intermediate of the gas-phase ligand exchange Sc(Me-amd)Cp2 + AlCl3 → Sc(Me-amd)CpCl + AlCpCl2, singlet, with both the old and the new bonds; Me-amd: N,N'-dimethylacetamidinate / r2SCAN-D4//ωB97X-D3(BJ) (remark: not checked against measurements) / enthalpy relative to the separated reactants at 298 K -91.4 kJ/mol
the product complex of the gas-phase ligand exchange TaHCl4 + AlH3 → TaH2Cl3 + AlH2Cl, singlet / PW6B95-D3(BJ)//ωB97X-D3(BJ) (remark: not checked against measurements) / enthalpy relative to the separated reactants at 298 K -160.9 kJ/mol
the reactant complex of the gas-phase protolysis In(CH3)3 + (CH3)2NNH2 → In(CH3N(CH3)NH)(CH3)2 + CH4, singlet / r2SCAN-D4//ωB97X-D3(BJ) (remark: not checked against measurements) / enthalpy relative to the separated reactants at 298 K -75.8 kJ/mol
reactant complex of the gas-phase reaction Ti(N(CH3)2)4 + SiH3NHSiH3 → Ti(N(SiH3)2)(N(CH3)2)3 + HN(CH3)2, singlet; second reactant: a molecular model of an imide bridge; surface modeled: silicon nitride / r2SCAN-D4//ωB97X-D3(BJ) (remark: not checked against measurements) / enthalpy relative to the separated reactants at 298 K -29.1 kJ/mol
product complex of the gas-phase protolysis W((CH3)3CN)2(N(CH3)2)2 + CH3OH → W((CH3)3CN)2(N(CH3)2)(CH3O) + HN(CH3)2, singlet / PBE0-D3(BJ)//ωB97X-D3(BJ) (remark: not checked against measurements) / enthalpy relative to the separated reactants at 298 K -66.6 kJ/mol
intermediate formed when Co(CH2CHCH2)(CO)3 undergoes gas-phase ligand exchange with AlI3 to yield CoI(CO)3 and Al(CH2CHCH2)I2, singlet, with both the old and the new bonds / PBE0-D3(BJ)//ωB97X-D3(BJ) (ωB97X-V for some structures) (remark: not checked against measurements) / enthalpy relative to the separated reactants at 298 K -50.8 kJ/mol
initial complex formed between Nb(CH3)3Cl2 and SiCl2 in the gas phase en route to the insertion product Nb(SiCl3)(CH3)3Cl, singlet / r2SCAN-D4//ωB97X-D3(BJ) (remark: not checked against measurements) / enthalpy relative to the separated reactants at 298 K -19.8 kJ/mol
reactant complex (RC) of the protolysis Nb(OH)3F2(g) + H2O(g) → Nb(OH)4F(g) + HF(g), singlet / ωB97M-V//ωB97X-D3(BJ) (remark: not checked against measurements) / enthalpy relative to the separated reactants at 298 K -52.1 kJ/mol
reactant complex of the gas-phase protolysis Pt(CH3)(cod)Cl + HCl → Pt(cod)Cl2 + CH4, singlet; cod: 1,5-cyclooctadiene / PW6B95-D3(BJ)//ωB97X-D3(BJ) (remark: not checked against measurements) / enthalpy relative to the separated reactants at 298 K -30.4 kJ/mol
reactant complex of the gas-phase oxidative addition Cu(hfac) + SiH2Cl2 → CuH(SiHCl2)(hfac), singlet; hfac: hexafluoroacetylacetonate / PW6B95-D3(BJ)//ωB97X-D3(BJ) (remark: not checked against measurements) / enthalpy relative to the separated reactants at 298 K -70.0 kJ/mol
the product complex of the gas-phase protolysis Rh(CH2CHCH2)(CO)2 + HBr → RhBr(CO)2 + CH3CHCH2, singlet / ωB97M-V//ωB97X-D3(BJ) (remark: not checked against measurements) / enthalpy relative to the separated reactants at 298 K -108.9 kJ/mol
intermediate of the gas-phase reaction RuCp2 + Si(OCH3)(OSiH3)3 → Ru(CH3O)Cp + Si(OSiH3)3(cyclo[CHCHCHCHCH]), singlet, with both the old and the new bonds; second reactant: a molecular model of a methoxy group; surface modeled: silica / PBE0-D3(BJ)//ωB97X-D3(BJ) (remark: not checked against measurements) / enthalpy relative to the separated reactants at 298 K 204.5 kJ/mol